Simulation summary

At the r2SCAN meta-GGA level, AlSb(110) covered by WB shows an interface energy of 1.68 J/m².
According to r2SCAN meta-GGA, Si(110) covered by TiSi, with S segregated at the interface has an interface energy of 1.15 J/m².
According to r2SCAN meta-GGA, Si(111) covered by ErSi, with Zn segregated at the interface has an interface energy of 0.89 J/m².
At the r2SCAN meta-GGA level, ZnO(000-1) covered by WIr3 shows an interface energy of 2.41 J/m².
According to r2SCAN meta-GGA, Si(110) covered by Hf5Si3, with Sn segregated at the interface has an interface energy of 1.03 J/m².
At the r2SCAN meta-GGA level, β-Ga2O3(100) covered by IrGe shows an interface energy of 1.60 J/m².
At the r2SCAN meta-GGA level, ZnO(10-10) covered by PdIn shows an interface energy of 1.11 J/m².
According to r2SCAN meta-GGA, GaN(000-1) covered by NbIr3 has an interface energy of 1.69 J/m².
At the r2SCAN meta-GGA level, β-Ga2O3(100) covered by YGa2 shows an interface energy of -2.37 J/m².
At the r2SCAN meta-GGA level, InP(110) covered by YAs shows an interface energy of -0.40 J/m².
According to r2SCAN meta-GGA, ZnS(110) covered by Y3Si5 has an interface energy of -0.31 J/m².
At the r2SCAN meta-GGA level, 6H-SiC(000-1) covered by Ti4P3 shows an interface energy of 2.03 J/m².